Simulation summary

crystal; space group; system; method; remark; result
molybdenum (Mo); Im3̄m, #229; unsupported (110) film with a thickness of 0.89 nm, made, 4 monolayers, 300 K, transport along [11̄1̄], projected onto atomic spheres; r2SCAN; -; "G_layer/G_total (ballistic, layer 1 from the top) 32.3 %; G_layer/G_total (ballistic, layer 2 from the top) 17.7 %"
cobalt disilicide (CoSi₂); Fm3̄m, #225; unsupported (111) film with a thickness of 3.07 nm, made, 30 atomic planes, both surfaces ending in Si 0.77 Å above the adjacent Co plane as cut, ordered F overlayer adsorbed on the upper surface at 8.2 atoms nm⁻², current in the [101̄] direction at 300 K, from atomic-sphere projections; r2SCAN; -; "fraction of the ballistic conductance carried by layer 18 from the top (Si) 1.0 %; fraction of the ballistic conductance carried by layer 19 from the top (Si) 1.0 %; fraction of the ballistic conductance carried by layer 20 from the top (Co) 7.8 %; fraction of the ballistic conductance carried by layer 21 from the top (Si) 1.0 %; fraction of the ballistic conductance carried by layer 22 from the top (Si) 1.0 %; fraction of the ballistic conductance carried by layer 23 from the top (Co) 8.5 %"
TiN; Fm-3m; free-standing 1.19 nm diameter [100] nanowire, 50 atoms per repeat, as Ti25N25, 300 K, current along the wire, by projection on atomic spheres; r2SCAN; -; fraction of the ballistic conductance carried by undercoordinated atoms 64.0 %
MoP; P-6m2; free-standing 1.21 nm diameter [2-1-10] nanowire, 26 atoms per repeat, as Mo13P13, 300 K, current along the wire, by projection on atomic spheres; r2SCAN; "magnetic here, unlike the bulk, perhaps spuriously; functionals differ widely on its moments; the k-mesh may miscount a channel"; fraction of the ballistic conductance carried by undercoordinated atoms 58.0 %
NiSi; Pnma; free-standing 0.77 nm diameter [100] nanowire, 20 atoms per repeat, as Ni10Si10, 300 K, current along the wire, by projection on atomic spheres; r2SCAN; partly reconstructed from the ideal cut; fraction of the ballistic conductance carried by undercoordinated atoms 90.0 %
copper (Cu); Fm3̄m, #225; unsupported (111) film with a thickness of 0.62 nm, made, 3 monolayers, 300 K, transport along [101̄], projected onto atomic spheres; r2SCAN; -; "G_layer/G_total (ballistic, layer 1 from the top) 34.9 %; G_layer/G_total (ballistic, layer 2 from the top) 30.1 %"
cobalt monosilicide (CoSi); P2₁3, #198; unsupported (100) film with a thickness of 0.22 nm, made, film of 4 atomic layers, two mixed Co/Si surfaces cut 0.87 Å above the underlying Co/Si layer, current along the more poorly conducting in-plane <100> direction at 300 K, site-projected using atomic spheres; r2SCAN; "the relaxation wasn't fully converged; magnetic here, unlike the bulk, perhaps spuriously; functionals differ widely on its moments"; "fraction of the ballistic conductance carried by layer 1 from the top (Co) 42.9 %; fraction of the ballistic conductance carried by layer 2 from the top (Si) 7.1 %"
RhAl; Pm-3m; free-standing 1.2 nm diameter [110] nanowire, 36 atoms per repeat, as Al18Rh18, 300 K, current along the wire, by projection on atomic spheres; r2SCAN; a slightly lower magnetic state may exist; fraction of the ballistic conductance carried by undercoordinated atoms 79.0 %
rhodium (Rh); Fm3̄m, #225; unsupported (111) film with a thickness of 1.1 nm, made, 5-atomic-layer slab, ordered O adsorption on the top side at 8 × 10¹⁴ atoms/cm², conduction along [101̄] at 300 K, site-projected within atomic spheres; r2SCAN; "magnetic here, unlike the bulk, perhaps spuriously; functionals differ widely on its moments"; "fraction of the ballistic conductance carried by the adsorbed O atoms 1.2 %; G_layer/G_total (ballistic, layer 1 from the top) 17.7 %; G_layer/G_total (ballistic, layer 2 from the top) 19.8 %; G_layer/G_total (ballistic, layer 3 from the top) 18.1 %; G_layer/G_total (ballistic, layer 4 from the top) 21.0 %; G_layer/G_total (ballistic, layer 5 from the top) 22.2 %"
iridium (Ir); Fm3̄m, #225; free-standing wire, 1.24 nm across and running along [110],, periodic cell of 23 atoms, current parallel to the wire at 300 K, weighted by atomic-sphere projections; r2SCAN; "magnetic here, unlike the bulk, perhaps spuriously; functionals differ widely on its moments; its moments gain little, and may vanish with more k-points; a lower magnetic state may have been missed"; fraction of the ballistic conductance carried by undercoordinated atoms 66.0 %
copper dialuminide (CuAl₂); I4/mcm, #140; unsupported (110) film with a thickness of 1.84 nm, made, 17 atomic layers, Al termination on both faces, as-cut d12 = 1.35 Å to the subsurface Al layer, ordered F overlayer on the top face, coverage 4.9 atoms nm⁻², T = 300 K, I ∥ [001], atomic-sphere projection; r2SCAN; -; "fraction of the ballistic conductance carried by layer 6 from the top (Al) 2.6 %; fraction of the ballistic conductance carried by layer 7 from the top (Cu) 13.6 %; fraction of the ballistic conductance carried by layer 8 from the top (Al) 2.5 %; fraction of the ballistic conductance carried by layer 9 from the top (Al) 5.4 %; fraction of the ballistic conductance carried by layer 10 from the top (Al) 2.7 %; fraction of the ballistic conductance carried by layer 11 from the top (Cu) 14.0 %"
tungsten (W); Im3̄m, #229; unsupported (111) film with a thickness of 3.02 nm, made, 33 monolayers, 300 K, transport along [101̄], projected onto atomic spheres; r2SCAN; -; "G_layer/G_total (ballistic, layer 7 from the top) 2.4 %; G_layer/G_total (ballistic, layer 8 from the top) 3.0 %; G_layer/G_total (ballistic, layer 9 from the top) 2.7 %; G_layer/G_total (ballistic, layer 10 from the top) 3.1 %; G_layer/G_total (ballistic, layer 11 from the top) 2.5 %; G_layer/G_total (ballistic, layer 12 from the top) 2.8 %"
nickel disilicide (NiSi₂); Fm3̄m, #225; unsupported (111) film with a thickness of 4.97 nm, made, 48 atomic layers thick, Si surface and Ni subsurface layers 0.78 Å apart on each side before relaxation, [101̄] transport at 300 K, resolved by projection onto atom-centered spheres; r2SCAN; -; "fraction of the ballistic conductance carried by layer 31 from the top (Si) 1.1 %; fraction of the ballistic conductance carried by layer 32 from the top (Ni) 4.0 %; fraction of the ballistic conductance carried by layer 33 from the top (Si) 1.1 %; fraction of the ballistic conductance carried by layer 34 from the top (Si) 1.1 %; fraction of the ballistic conductance carried by layer 35 from the top (Ni) 3.9 %; fraction of the ballistic conductance carried by layer 36 from the top (Si) 1.1 %"
rhodium silicide (RhSi); P2₁3, #198; unsupported (111) film with a thickness of 0.54 nm, made, thickness: 8 atomic layers, faces: nonequivalent, top termination: Rh, cut 0.81 Å above the next Si layer, T: 300 K, current direction: [101̄], projection: atomic spheres; r2SCAN; -; "fraction of the ballistic conductance carried by layer 1 from the top (Rh) 6.1 %; fraction of the ballistic conductance carried by layer 2 from the top (Si) 4.1 %; fraction of the ballistic conductance carried by layer 3 from the top (Rh) 36.8 %; fraction of the ballistic conductance carried by layer 4 from the top (Si) 0.7 %; fraction of the ballistic conductance carried by layer 5 from the top (Rh) 11.7 %; fraction of the ballistic conductance carried by layer 6 from the top (Si) 5.2 %"
NbP; I41md; free-standing 1.09 nm thick (112) film, 10 atomic layers, unlike faces with the top one Nb-terminated, 300 K, current along [1-10], by projection on atomic spheres; r2SCAN; "magnetic here, unlike the bulk, perhaps spuriously; functionals differ widely on its moments"; "fraction of the ballistic conductance carried by layer 1 from the top (Nb) 32.3 %; fraction of the ballistic conductance carried by layer 2 from the top (P) 2.0 %; fraction of the ballistic conductance carried by layer 3 from the top (Nb) 15.4 %; fraction of the ballistic conductance carried by layer 4 from the top (P) 0.8 %; fraction of the ballistic conductance carried by layer 5 from the top (Nb) 11.0 %; fraction of the ballistic conductance carried by layer 6 from the top (P) 0.7 %"
scandium trialuminide (Al₃Sc); Pm3̄m, #221; unsupported (111) film with a thickness of 3.07 nm, made, 13-atomic-layer slab, ordered H adsorption on the top side at 3.5 × 10¹⁴ atoms/cm², conduction along [101̄] at 300 K, site-projected within atomic spheres; r2SCAN; -; "layer-resolved ballistic conductance fraction (layer 12 from the top, mixed Al–Sc plane) 8.1 %; layer-resolved ballistic conductance fraction (layer 13 from the top, mixed Al–Sc plane) 8.6 %"
ruthenium (Ru); P6₃/mmc, #194; unsupported (0001) film with a thickness of 0.64 nm, made, 3-atomic-layer slab, ordered N adsorption on the top side at 7.9 × 10¹⁴ atoms/cm², conduction along [112̄0] at 300 K, site-projected within atomic spheres; r2SCAN; -; "fraction of the ballistic conductance carried by the adsorbed N atoms 3.6 %; G_layer/G_total (ballistic, layer 1 from the top) 29.0 %; G_layer/G_total (ballistic, layer 2 from the top) 27.2 %; G_layer/G_total (ballistic, layer 3 from the top) 40.2 %"
CoAl; Pm-3m; free-standing 3.02 nm thick (111) film, 37 atomic layers, both faces Al-terminated, 300 K, current along [10-1], by projection on atomic spheres; PBEsol; -; "fraction of the ballistic conductance carried by layer 1 from the top (Al) 1.0 %; fraction of the ballistic conductance carried by layer 2 from the top (Co) 10.3 %; fraction of the ballistic conductance carried by layer 3 from the top (Al) 0.4 %; fraction of the ballistic conductance carried by layer 4 from the top (Co) 4.9 %; fraction of the ballistic conductance carried by layer 5 from the top (Al) 0.2 %; fraction of the ballistic conductance carried by layer 6 from the top (Co) 4.4 %"
tantalum phosphide (TaP); I4₁md, #109; unsupported (112) film with a thickness of 1.74 nm, made, 16 atomic planes, asymmetric terminations, upper face ending in Ta, 300 K, conduction in the [11̄0] direction, site-projected within atomic spheres; r2SCAN; "magnetic here, unlike the bulk, perhaps spuriously; functionals differ widely on its moments"; "fraction of the ballistic conductance carried by layer 7 from the top (Ta) 5.9 %; fraction of the ballistic conductance carried by layer 8 from the top (P) 0.5 %; fraction of the ballistic conductance carried by layer 9 from the top (Ta) 5.9 %; fraction of the ballistic conductance carried by layer 10 from the top (P) 0.4 %; fraction of the ballistic conductance carried by layer 11 from the top (Ta) 6.5 %; fraction of the ballistic conductance carried by layer 12 from the top (P) 0.5 %"
platinum silicide (PtSi); Pnma, #62; unsupported (001) film with a thickness of 0.6 nm, made, 8 atomic layers thick, Si surface and Pt subsurface layers 0.66 Å apart on each side before relaxation, [010] transport at 300 K, resolved by projection onto atom-centered spheres; r2SCAN; -; "fraction of the ballistic conductance carried by layer 1 from the top (Si) 11.1 %; fraction of the ballistic conductance carried by layer 2 from the top (Pt) 17.4 %; fraction of the ballistic conductance carried by layer 3 from the top (Pt) 16.7 %; fraction of the ballistic conductance carried by layer 4 from the top (Si) 4.8 %"
molybdenum disilicide (MoSi₂); I4/mmm, #139; unsupported (110) film with a thickness of 1.13 nm, made, 5-atomic-layer slab, ordered N adsorption on the top side at 5.6 × 10¹⁴ atoms/cm², conduction along [11̄1̄] at 300 K, site-projected within atomic spheres; r2SCAN; -; "fraction of the ballistic conductance carried by the adsorbed N atoms 3.7 %; layer-resolved ballistic conductance fraction (layer 1 from the top, mixed Mo–Si plane) 21.5 %; layer-resolved ballistic conductance fraction (layer 2 from the top, mixed Mo–Si plane) 7.0 %; layer-resolved ballistic conductance fraction (layer 3 from the top, mixed Mo–Si plane) 7.1 %; layer-resolved ballistic conductance fraction (layer 4 from the top, mixed Mo–Si plane) 8.1 %; layer-resolved ballistic conductance fraction (layer 5 from the top, mixed Mo–Si plane) 52.5 %"
titanium disilicide (TiSi₂); Fddd, #70; unsupported (010) film with a thickness of 1.24 nm, made, a < b < c setting, 18 atomic planes, top and bottom Si-terminated and cleaved 0.72 Å above the next Ti plane, at 300 K, [100] transport direction, site-projected in atomic spheres; r2SCAN; -; "fraction of the ballistic conductance carried by layer 7 from the top (Si) 1.4 %; fraction of the ballistic conductance carried by layer 8 from the top (Ti) 12.4 %; fraction of the ballistic conductance carried by layer 9 from the top (Si) 1.4 %; fraction of the ballistic conductance carried by layer 10 from the top (Si) 1.4 %; fraction of the ballistic conductance carried by layer 11 from the top (Ti) 12.4 %; fraction of the ballistic conductance carried by layer 12 from the top (Si) 1.4 %"
nickel monoaluminide (NiAl); Pm3̄m, #221; unsupported (111) film with a thickness of 0.41 nm, made, thickness 5 atomic layers, two Al-terminated surfaces, T = 300 K, I ∥ [101̄], resolved by atomic-sphere weights; r2SCAN; -; "fraction of the ballistic conductance carried by layer 1 from the top (Al) 7.4 %; fraction of the ballistic conductance carried by layer 2 from the top (Ni) 40.0 %; fraction of the ballistic conductance carried by layer 3 from the top (Al) 5.1 %"
Al1 Pt1; P2₁3, #198; unsupported (110) film with a thickness of 1.03 nm, made, thickness 18 atomic layers, aluminum outermost on each face, cut 0.65 Å above the subsurface Al/Pt layer, 300 K, current flow in the [001] direction, resolved by atomic-sphere projection; r2SCAN; -; "fraction of the ballistic conductance carried by layer 1 from the top (Al) 2.3 %; layer-resolved ballistic conductance fraction (layer 2 from the top, mixed Al–Pt plane) 10.2 %; fraction of the ballistic conductance carried by layer 3 from the top (Pt) 8.8 %; fraction of the ballistic conductance carried by layer 4 from the top (Pt) 6.4 %; layer-resolved ballistic conductance fraction (layer 5 from the top, mixed Al–Pt plane) 8.0 %; fraction of the ballistic conductance carried by layer 6 from the top (Al) 1.1 %"
cobalt (Co); Fm3̄m, #225; unsupported (111) film with a thickness of 1 nm, made, 5 monolayers, 300 K, transport along [101̄], projected onto atomic spheres; PBEsol; a lower magnetic state may have been missed; "G_layer/G_total (ballistic, layer 1 from the top) 20.8 %; G_layer/G_total (ballistic, layer 2 from the top) 16.5 %; G_layer/G_total (ballistic, layer 3 from the top) 25.4 %"
tantalum (Ta); Im3̄m, #229; unsupported (110) film with a thickness of 3.04 nm, made, 13 monolayers, 300 K, transport along [11̄1̄], projected onto atomic spheres; r2SCAN; a lower magnetic state may have been missed; "G_layer/G_total (ballistic, layer 1 from the top) 7.8 %; G_layer/G_total (ballistic, layer 2 from the top) 6.1 %; G_layer/G_total (ballistic, layer 3 from the top) 7.7 %; G_layer/G_total (ballistic, layer 4 from the top) 8.0 %; G_layer/G_total (ballistic, layer 5 from the top) 8.1 %; G_layer/G_total (ballistic, layer 6 from the top) 8.2 %"
ruthenium aluminide (RuAl); Pm3̄m, #221; unsupported (111) film with a thickness of 1.12 nm, made, thickness 13 atomic layers, two Al-terminated surfaces, T = 300 K, I ∥ [101̄], resolved by atomic-sphere weights; r2SCAN; -; fraction of the ballistic conductance carried by layer 7 from the top (Al) 0.3 %
niobium arsenide (NbAs); I4₁md, #109; unsupported (001) film with a thickness of 1.77 nm, made, 12 atomic planes, asymmetric termination (top: Nb), 300 K, I ∥ in-plane <100> axis of higher conductance, from atomic-sphere weights; r2SCAN; magnetic here, unlike the bulk, perhaps spuriously; "fraction of the ballistic conductance carried by layer 1 from the top (Nb) 23.8 %; fraction of the ballistic conductance carried by layer 2 from the top (As) 1.8 %; fraction of the ballistic conductance carried by layer 3 from the top (Nb) 12.7 %; fraction of the ballistic conductance carried by layer 4 from the top (As) 1.5 %; fraction of the ballistic conductance carried by layer 5 from the top (Nb) 10.3 %; fraction of the ballistic conductance carried by layer 6 from the top (As) 2.0 %"
tungsten disilicide (WSi₂); I4/mmm, #139; unsupported (110) film with a thickness of 0.68 nm, made, 3-atomic-layer slab, ordered F adsorption on the top side at 5.6 × 10¹⁴ atoms/cm², conduction along [11̄1̄] at 300 K, site-projected within atomic spheres; r2SCAN; magnetic here, unlike the bulk, perhaps spuriously; "fraction of the ballistic conductance carried by the adsorbed F atoms 4.4 %; layer-resolved ballistic conductance fraction (layer 1 from the top, mixed W–Si plane) 35.2 %; layer-resolved ballistic conductance fraction (layer 2 from the top, mixed W–Si plane) 11.1 %; layer-resolved ballistic conductance fraction (layer 3 from the top, mixed W–Si plane) 49.4 %"
palladium silicide (Pd₂Si); P6̄2m, #189; free-standing wire, 0.96 nm across and running along [0001],, periodic Pd₁₂Si₆ cell of 18 atoms, current parallel to the wire at 300 K, weighted by atomic-sphere projections; r2SCAN; -; fraction of the ballistic conductance carried by undercoordinated atoms 70.0 %
titanium aluminide (TiAl); P4/mmm, #123; unsupported (001) film with a thickness of 3.05 nm, made, indices of the four-atom cell, 15 atomic layers, both faces Al-terminated, 300 K, current along [1-10], by projection on atomic spheres; r2SCAN; -; "fraction of the ballistic conductance carried by layer 7 from the top (Al) 0.7 %; fraction of the ballistic conductance carried by layer 8 from the top (Ti) 15.0 %"
vanadium disilicide (VSi₂); P6₂22, #180; unsupported (101̄0) film with a thickness of 0.74 nm, made, [12̄10] transport at 300 K, 11-atomic-layer slab with two Si-terminated surfaces, each cleaved 0.64 Å above the underlying Si layer, from projections onto atom-centered spheres; r2SCAN; -; "fraction of the ballistic conductance carried by layer 1 from the top (Si) 7.0 %; fraction of the ballistic conductance carried by layer 2 from the top (Si) 1.6 %; fraction of the ballistic conductance carried by layer 3 from the top (V) 25.5 %; fraction of the ballistic conductance carried by layer 4 from the top (Si) 1.4 %; fraction of the ballistic conductance carried by layer 5 from the top (Si) 1.2 %; fraction of the ballistic conductance carried by layer 6 from the top (V) 18.1 %"